Compound, Functional, Remark, Result
a single Zn adatom at an A step (with a square microfacet) of Ag(111), r2SCAN+rVV10, this method missed its lab check on barriers; a lower route may have been missed, "barrier for descending the step by a hop, from its upper edge 0.181 eV"
lone Cr adatom on stepped Pt(111) at the B step (triangular microfacet), RPBE, the same calculation in r2SCAN+rVV10 missed its lab check on barriers; the saddle is unconfirmed, "barrier for descending the step by a hop, from its upper edge 0.440 eV; Ehrlich-Schwoebel barrier by a hop (descent saddle less terrace saddle) 0.346 eV"